We ran DD-r2SCAN on a Pb dopant on a Ga site (PbGa) in wurtzite gallium mononitride (total spin moment of 0 μB in the +1 charge state and 1 μB in the 0 charge state) and found that its mass-weighted displacement ΔQ between the charge states (+1/0) is 1.13 amu^½ Å and its largest displacement of an atom between the charge states (+1/0) is 0.14 Å.
When the acid–base equilibrium [Ga(C₂H₃O₂)(H₂O)₅]²⁺ ⇌ H⁺ + [Ga(C₂H₃O₂)(OH)(H₂O)₄]⁺ in aqueous medium (ligand, in any protonation state: acetate) is calculated with ωB97M-V/SMD//B3LYP-D4 with 12 explicit outer waters (remark: this method missed its lab check; the method's mean absolute error on like measurements is 1.6 log units; a structure keeps a stray imaginary mode), the pKa at 25 °C is 4.4 and the standard Gibbs energy of reaction at 25 °C is 25.2 kJ/mol.
When tris(tert-butoxy)(hydroxy)silane adsorbed on clean (110) surface of tungsten (1.13 nm² supercell) is calculated with transition-state theory on r2SCAN+rVV10 (remark: crowded by its periodic images; the adsorbed molecule has a nearly broken bond), the Arrhenius activation energy of molecular desorption (250 °C) is 2.09 eV, the log10 of the prefactor of molecular desorption in s⁻¹ (250 °C) is 20.9, the log10 of the rate constant of molecular desorption in s⁻¹ (150 °C) is -3.9, the log10 of the rate constant of molecular desorption in s⁻¹ (250 °C) is 0.8, the log10 of the rate constant of molecular desorption in s⁻¹ (350 °C) is 4.0 and the log10 of the rate constant of molecular desorption in s⁻¹ (450 °C) is 6.3.
When diffusion of the interstitial H along the coincidence interface of Al3Sc(111) with Ti-terminated TiN(111) (coincidence-site match of 1:4 surface cells, θ = 0°, TiN strain -3.4%, -3.4%) is calculated with r2SCAN meta-GGA (remark: this method missed its lab check; an idealized interface), the migration barrier (along [10-1]) is 1.22 eV, the migration barrier (along [-12-1]) is 1.22 eV, the migration barrier in the easiest direction minus the bulk's is 1.06 eV and the migration barrier in the easiest direction minus the bulk's, plus the segregation energy is -0.36 eV.
When Mo–O bond cleavage in MoO₂(OH)-OMoO₂OH (a cluster model of MoO₃) by aqueous NH₂OH attacking through its O atom (3 additional explicit water molecules, 1 M etchant, pathway in which the metal first binds the incoming group) is calculated with ωB97M-V/SMD//B3LYP-D4 (remark: this method missed its lab check; rough, as its top isn't a saddle; the metal has fewer neighbors than in many solids, so may react far more easily than its film; the metal may hold too few waters; ωB97M-V's barriers on metals are below measured ones; forms with a further bridge, which can be much lower, were left out), the Gibbs energy barrier at 25 °C (largest rise from the reactants or any minimum reached first) is 43.5 kJ/mol and the log10 of the Eyring rate per bond in s⁻¹ (25 °C, 1 mol/L of etchant) is 5.2.
We ran r2SCAN+rVV10 on the etch reaction AlF3(s) + CO(g) → AlF3(CO)(g) of bulk AlF3 in R-3c and found that its overall reaction energy per atom removed is 2.69 eV.
We ran r2SCAN+rVV10 on a freestanding (100)-oriented tetragonal HfO₂ (P42/nmc) thin film with a thickness of 8 cation layers (3 O removed from each face of the 37 Å² slab cell with 2 F added for each one, indexed using cell edges of 3.6, 3.6 and 5.2 Å) (remark: not checked against measurements; it may have no barrier to the lower form; only metastable) and found that its spacing between cation layers 1 and 2 (counted from the face with the higher vacuum level) is 1.964 Å, its spacing between cation layers 2 and 3 (counted from the face with the higher vacuum level) is 1.736 Å, its spacing between cation layers 3 and 4 (counted from the face with the higher vacuum level) is 1.838 Å, its spacing between cation layers 4 and 5 (counted from the face with the higher vacuum level) is 1.758 Å, its spacing between cation layers 5 and 6 (counted from the face with the higher vacuum level) is 1.775 Å and its spacing between cation layers 6 and 7 (counted from the face with the higher vacuum level) is 1.941 Å.
When the band of the Ga-F stretch of F bonded to Ga (4 modes per cell) on fluorinated β-Ga2O3(010), with 2.9 terminal F and 8.7 bridging F per nm² (cell area 1.4 nm²) is calculated with r2SCAN+rVV10 (remark: such values missed their lab check in r2SCAN+rVV10; noisy force constants), the harmonic wavenumber of the band's lowest mode is 674 cm-1, the harmonic wavenumber of the band's highest mode is 683 cm-1, the harmonic wavenumber (as seen by a field normal to the surface) is 683 cm-1 and the harmonic wavenumber (as seen by a field parallel to the surface) is 674 cm-1.
We ran PBEsol + dilute-defect thermodynamics with r2SCAN vibrations on a vacancy on the Cu sublattice (VCu) in Cu₃Al in Pmmn, orthorhombic (site multiplicity 4, site symmetry m.., a < b) (remark: the same calculation in r2SCAN missed its lab check on diffusion in compounds) and found that its log10 of the equilibrium concentration per lattice site at 400 °C (stoichiometric crystal) is -8.0, its log10 of the equilibrium concentration per lattice site at 400 °C (0.2 at.% excess Al) is -7.9 and its log10 of the equilibrium concentration per lattice site at 400 °C (0.2 at.% excess Cu) is -8.2.
When the gas-phase dissociative ionization e⁻ + TiCpF3 → TiCpF2 + F⁺ + 2 e⁻ is calculated with ωB97M-V//ωB97X-D3(BJ) (remark: not checked against measurements), the thermochemical threshold energy at 0 K is 22.59 eV.
We ran HSE06 band edges on the r2SCAN+rVV10 line-up on a short-circuited RuAl(001)/Al₀.₆₇Sc₀.₃₃N(0001)/RuAl(001) capacitor with a wurtzite film and Ru-terminated electrodes (t = 8 cation layers, ordered zigzag chains of minority cations, RuAl (CsCl type) strained to film, monodomain, abrupt interfaces) (remark: this method missed its lab check; the electrode is strained by up to 5.5%) and found that its electron barrier (interface that the polarization points away from) is 1.76 eV, its electron barrier (interface that the polarization points toward) is 1.12 eV, its hole barrier (interface that the polarization points away from) is 2.31 eV and its hole barrier (interface that the polarization points toward) is 2.94 eV.
When an O atom (bonded to 2 In and 2 Zn; 3.74 Å from the defect) at interstitial H (charge +1; as a hydroxyl; nearest metals Zn at 2.4 Å, Ga at 2.6 Å, Ga at 2.6 Å, In at 3.1 Å and Zn at 3.2 Å) in low-density non-crystalline InGaZnO₄ (mass density 5.53 g/cm³) is calculated with LAK on r2SCAN geometries (remark: such values missed their lab check; a learned potential made the glass; the sign means little, as η is near 1), the quadrupole coupling C_Q of ¹⁷O is 1.36 MHz.